Calculated properties

formula & space group & system & theory & remark & highest-frequency Γ mode without LO–TO splitting [cm-1] \\
\hline
hexagonal Pt$_5$Ga & P$\bar{6}$2m & - & r²SCAN & without LO-TO splitting & 178 \\
orthorhombic Cs$_2$CuAuO$_4$ & Amm2 & - & GGA-PBEsol & without LO-TO splitting & 630 \\
trigonal CsKPbF$_6$ & P312 & - & SevenNet-l3i5 (machine-learned potential) & without LO-TO splitting & 445 \\
tetragonal CrCoNi$_2$ & P4/mmm & same cell size and shape as CrCoPt$_2$ & r²SCAN & without LO-TO splitting & 220 \\
Si2SnGe & Cc & +2% uniaxial strain along [001], other dimensions held & r²SCAN & without LO-TO splitting & 464 \\
monoclinic ordered Al$_{0.5}$Ga$_{0.5}$Te & Cm & - & r2SCAN+D3(BJ) & without LO-TO splitting & 384 \\
tetragonal B$_4$P$_2$AsSb & P$\bar{4}$m2 & - & GFN1-xTB (tight binding) & without LO-TO splitting & 750 \\
tetragonal LuNiSiN & P4/nmm & - & PET-OMAD-S (machine-learned potential) & without LO-TO splitting & 835 \\
trigonal BaPbWO$_6$ & P312 & external pressure of 2 GPa & GGA-PBEsol & without LO-TO splitting & 758 \\
Zn2Ga2S5 & P-3m1 & - & BEEF-vdW & without LO-TO splitting & 419 \\
Ca4BiTe2Br & I4/mmm & at 1 GPa & DFT-LDA & without LO-TO splitting & 197 \\
orthorhombic GaAlAsSb & Pmm2 & - & GGA-PBEsol & without LO-TO splitting & 343 \\
orthorhombic NaBF$_4$ & - & - & r²SCAN & without LO-TO splitting & 1106 \\
rhombohedral Li$_3$MoO$_3$F$_3$ & R3 & - & r²SCAN & without LO-TO splitting & 938 \\
hexagonal Hf$_2$ScN & P6$_3$/mmc & uniaxially strained by -2.4% along [11$\bar{2}$0] & r²SCAN & without LO-TO splitting & 505 \\
tetragonal Sr$_2$BiO$_2$ & I4/mmm & - & HSE & without LO-TO splitting & 394 \\
trigonal Sn$_3$S$_2$Se$_4$ & P3m1 & uniaxially strained by +0.5% along [0001] & HSE06+D3(BJ) & without LO-TO splitting & 339 \\
monoclinic Ta$_6$O & C2/m & external pressure of 20 GPa & HSE & without LO-TO splitting & 735 \\
orthorhombic MgCd$_2$ZnSTe$_3$ & Amm2 & - & GGA-PBEsol & without LO-TO splitting & 288 \\
tetragonal Ni$_2$PtCo & P4/mmm & - & GGA-PBEsol & without LO-TO splitting & 253 \\
MgCd2HgSeTe3 & Cm & - & GGA-PBEsol & without LO-TO splitting & 267 \\
TaAlRu3 & Cmcm & - & GGA-PBEsol & without LO-TO splitting & 338 \\
tetragonal Ba$_4$PbTe$_5$ & I4/mmm & - & HSE & without LO-TO splitting & 129 \\
β-MoB & Cmcm & +3.6% biaxial strain in the (100) plane, other dimensions held & r²SCAN & without LO-TO splitting & 597 \\